According to r²SCAN + SOC, FeNi8Si2 (space group Immm) has a magnetic anisotropy constant of 0.020 MJ/m³ and a magnetic anisotropy energy of 0.015 meV per magnetic atom. According to DFT (r2SCAN), Ni2RhPt8 (space group C2/m) has a field gradient's asymmetry (Rh) of 0.89. According to DFT (r2SCAN), Hf2RhPt (space group Pmc21) has a field gradient Vzz (Pt) of 24.3 ×10²¹ V/m² and a field gradient's asymmetry (Pt) of 0.56. At the DFT (r2SCAN) level, the 197Au nuclear gamma resonance (NGR) spectrum of TiV2AuN (space group P4/mmm) shows a quadrupole splitting (Au) of 0.18 mm/s, a field gradient Vzz (Au) of 1.73 ×10²¹ V/m² and a field gradient's asymmetry (Au) of 0.22. At the DFT (r2SCAN) level, W2AlSi3 (space group P4mm) shows a lowest plasmon of 20.97 eV and a width of hyperbolic range of 0.00 eV. At the DFT (r2SCAN) level, chalcopyrite BeSiN2 (remark: signs depend on the cell's orientation) shows an electrons' part of the Pockels coefficient (r41) of -0.36 pm/V and an electrons' part of the Pockels coefficient (r63) of -0.37 pm/V. At the r²SCAN + SOC level, Fe2Ni9Ag (space group P4/mmm) shows an orbital moments (spins along c, Fe) of 0.053 μB and an orbital moments (spins along a, Fe) of 0.051 μB. At the DFT (r2SCAN) level, CaMgPt4 (space group F-43m) shows a field gradient Vzz (Pt) of -24.2 ×10²¹ V/m² and a field gradient's asymmetry (Pt) of 0.00. According to r²SCAN with HSE06 band edges, the interface between Sc5Sn3 and Ga2AsSb(001) (remark: this method failed its lab check) has an electron barrier of 0.12 eV and a hole barrier of 0.29 eV. At the DFT (r2SCAN) level, Y2AuIn (space group Amm2) shows a field gradient Vzz (Au) of 24.6 ×10²¹ V/m², a field gradient's asymmetry (Au) of 0.20, a quadrupole coupling size (Au) of 325 MHz and a highest NQR line (Au) of 164 MHz. According to DFT (r2SCAN), Sc2MnAlC (space group P4/mmm) has a Neel temperature of 1110 K and a Curie Weiss temperature of -528 K. According to r²SCAN + SOC, La2TiZnAs2O2 (space group P-4m2) has an orbital moments (spins along c, Ti) of -0.028 μB. According to DFT (r2SCAN), LuNpON (space group Pmma) has a net magnetic moment of 0.00 μB per atom. According to r²SCAN with HSE06 band edges, Cd on Mg's site in MgCd7O8 (space group P3m1) (in the growth that favours it most) (remark: Its formation energy is below zero at every Fermi level, so either the crystal takes up this defect in bulk, or a competing phase that would limit it isn't listed) has a formation energy with Fermi level at valence band top (charge 0) of -0.16 eV. At the r²SCAN + SOC level, MnVSe4 (space group P2/m) shows an orbital moments (spins along b, Mn) of 0.030 μB, an orbital moments (spins along [1 0 −0.10], Mn) of 0.027 μB and an orbital moments (spins along [1 0 −0.10], V) of -0.025 μB. At the DFT (r2SCAN) level, Sc2RhPtAl4 (space group Amm2) shows a field gradient's asymmetry (Rh) of 0.20, a field gradient Vzz (Pt) of 12.1 ×10²¹ V/m² and a field gradient's asymmetry (Pt) of 0.72. According to r²SCAN + SOC, Mg2Mn3O8 (space group R-3m) has an orbital moments (spins along c, Mn) of -0.013 μB. At the DFT (r2SCAN) level, Y2IrInC (space group P4/mmm) shows a field gradient Vzz (Ir) of -54.8 ×10²¹ V/m², a field gradient's asymmetry (Ir) of 0.00, a quadrupole coupling size (Ir) of 1082 MHz and a highest NQR line (Ir) of 541 MHz. According to r²SCAN shifted to the HSE06 gap, RaMoN3 (space group C2/m) has a direct absorption at 589 nm of 22 per μm. At the DFT (r2SCAN) level, CdBeS2 (space group Pna21) shows a hole polaron mass of 1.3 m_e. At the r²SCAN + SOC level, electrons in the conduction band of KAuCl4 (space group P21/c) shows a Seebeck coefficient at 300 K (doping 1e+21 per cm³) of -55 μV/K. According to r²SCAN+rVV10 shifted to the HSE06 gap, Ra2Te3 (space group P-1) has a refractive index at 589 nm of 3.82. According to DFT (r2SCAN), La8Rh3Ir (space group Cm) has a field gradient Vzz (Ir) of -17.8 ×10²¹ V/m², a field gradient's asymmetry (Ir) of 0.35, a quadrupole coupling size (Ir) of 352 MHz and a highest NQR line (Ir) of 179 MHz. At the r²SCAN with HSE06 band edges level, a tungsten dopant on an antimony site (W_Sb) in Sr2RhSbO6 (space group P21/c) (at the allowed chemical potentials that minimize its formation energy) (remark: further charges may be stable) shows a formation energy with Fermi level in mid gap of -0.24 eV. At the r²SCAN + SOC level, holes in In6S7 (space group P21/m) (remark: The undoped crystal's own electrons and holes change the coefficient by 10 μV/K or more up to 10¹⁸ per cm³ at 600 K and up to 10¹⁹ at 900 K, and the second set's often at heavier doping and lower temperature too. Those values, of which some even have their sign reversed, hang on the gap, and on giving electrons and holes the same relaxation time. r2SCAN usually makes a gap too narrow. HSE06 gives these bands a gap of 0.81 eV) shows a Seebeck coefficient at 600 K (doping 1e+21 per cm³) of 37 μV/K. At the r²SCAN + SOC level, Hf2InC MAX phase (space group P63/mmc) (remark: The undoped crystal's own electrons and holes change the coefficient by 10 μV/K or more up to 10²¹ per cm³ at 300 K, up to 10²¹ at 600 K and up to 10²¹ at 900 K, and the second set's often at heavier doping and lower temperature too. Those values hang on the overlap, and on giving electrons and holes the same relaxation time. r2SCAN can close a real gap) shows a undoped Seebeck coefficient with scattering by density of states (600 K) of -4 μV/K and a undoped Seebeck coefficient with scattering by density of states (900 K) of -4 μV/K. According to DFT (r2SCAN), the 197Au nuclear gamma resonance (NGR) spectrum of PdAuGe2 (space group P21/m) has a quadrupole splitting (Au) of 0.84 mm/s, a field gradient Vzz (Au) of 7.46 ×10²¹ V/m² and a field gradient's asymmetry (Au) of 0.63. At the r²SCAN+rVV10 with HSE06 band edges level, copper at an interstitial site (Cu_i) in orthorhombic black P (at the allowed chemical potentials that minimize its formation energy) (remark: further charges may be stable) shows a formation energy with Fermi level at valence band top (charge +1) of 1.09 eV and a formation energy with Fermi level at valence band top (charge 0) of 1.47 eV. At the r²SCAN + SOC level, ZrFeCoP2 (space group I-4m2) shows a magnetic anisotropy constant of -0.079 MJ/m³ and a magnetic anisotropy energy of -0.031 meV per magnetic atom. At the DFT (r2SCAN) level, a cobalt dopant on a titanium site (Co_Ti) in titanium-oxygen glass (33.3 at.% Ti and 66.7 at.% O) (site-averaged) (remark: the same calculation in HSE06 failed its lab check; a learned potential made the glass) shows a transition level above valence band (-1/-2) of 1.93 eV and a transition level above valence band (-2/-3) of 3.10 eV. At the DFT (r2SCAN) level, Ba12Ag6Ga (space group Im-3) shows a net magnetic moment of 0.02 μB per atom. According to hybrid DFT (HSE06), a tin dopant on a bismuth site (Sn_Bi) in BiInSe3 (space group R3m) has a transition level above valence band (+1/-1) of 0.58 eV and a transition level below conduction band (+1/-1) of 0.64 eV.